Calculated properties

With r2SCAN on HSE06 geometries, we obtain for As on N's site next to P on N's site in wurtzite GaN [P63mc] (charge +1, spin 1/2, about C1 symmetry, nucleus: Ga with 3 N at 1.92 Å and 1 As at 2.35 Å, 2.35 Å from the atom with the most spin) (remark: the isotropic part lacks core polarization; in a test radical the isotropic part was over 25% off the all-electron value) an A_iso(⁶⁹Ga) of 61.6 MHz and an anisotropic part (A∥ − a_iso)/2 of the ⁶⁹Ga hyperfine interaction of 26.7 MHz.
With DD-PBE0 on HSE06 geometries, we obtain for the O–Si complex (O_As–Si_Ga) in GaAs (charge +1, spin 1/2, about C1 symmetry, nucleus: Ga with 3 As at 2.45 to 2.48 Å, with the most spin) (remark: this charge is never the stable one; the isotropic part lacks core polarization) an A_iso(⁶⁹Ga) of 1467 MHz and an anisotropic part (A∥ − a_iso)/2 of the ⁶⁹Ga hyperfine interaction of 68.0 MHz.
With r2SCAN on HSE06 geometries, we obtain for Al on Zn's site next to Li on Zn's site in InGaZnO4 [P2/m] (Ga and Zn ordered in rows, charge +1, spin 1/2, about C1 symmetry, nucleus: Ga with 4 O at 1.84 to 1.89 Å, 2.63 Å from the atom with the most spin) (remark: the isotropic part lacks core polarization; in a test radical the isotropic part was over 25% off the all-electron value) an A_iso(⁶⁹Ga) of -41.5 MHz and an anisotropic part (A∥ − a_iso)/2 of the ⁶⁹Ga hyperfine interaction of -0.68 MHz.
With r2SCAN on HSE06 geometries, we obtain for the Ca–Si complex (Ca_Ga–Si_Ga) in beta-Ga₂O₃ [C2/m] (charge +1, spin 1/2, on the Ga site with 4 O at a mean 1.84 Å and the Ga site with 6 O at a mean 2.00 Å, about C1 symmetry, nucleus: Ga with 6 O at 1.93 to 2.06 Å, 2.06 Å from the atom with the most spin) (remark: the isotropic part lacks core polarization; in a test radical the isotropic part was over 25% off the all-electron value) an A_iso(⁶⁹Ga) of -45.5 MHz and an anisotropic part (A∥ − a_iso)/2 of the ⁶⁹Ga hyperfine interaction of -0.65 MHz.
With HSE06 hybrid DFT, we obtain for the Cd–vacancy complex (Cd_Ga–V_P) in GaP (charge +1, spin 1/2, about Cs symmetry, nucleus: Ga with 3 P at 2.31 to 2.32 Å, 4.3 Å from the atom with the most spin) (remark: this charge is never the stable one; the isotropic part lacks core polarization) an A_iso(⁶⁹Ga) of 31.6 MHz and an anisotropic part (A∥ − a_iso)/2 of the ⁶⁹Ga hyperfine interaction of 24.2 MHz.
Calculations on the C–Ga complex (C_O–Ga_Al) in corundum (Al₂O₃) (charge 0, spin 1, about C1 symmetry, nucleus: Ga with 1 C at 1.90 Å and 5 O at 1.90 to 2.11 Å, part of the defect, 1.9 Å from the atom with the most spin) with DD-PBE0 on HSE06 geometries (remark: the isotropic part lacks core polarization) yield an A_iso(⁶⁹Ga) of -44.9 MHz and an anisotropic part (A∥ − a_iso)/2 of the ⁶⁹Ga hyperfine interaction of 6.42 MHz.
Calculations on Ga on Sn's site next to In on Sn's site in rutile SnO2 [P42/mnm] (charge -1, spin 1/2, about Cs symmetry, nucleus: Ga with 6 O at 1.91 to 2.13 Å, part of the defect, 2.13 Å from the atom with the most spin) with HSE06 hybrid DFT (remark: the isotropic part lacks core polarization) yield an A_iso(⁶⁹Ga) of -35.8 MHz and an anisotropic part (A∥ − a_iso)/2 of the ⁶⁹Ga hyperfine interaction of 0.23 MHz.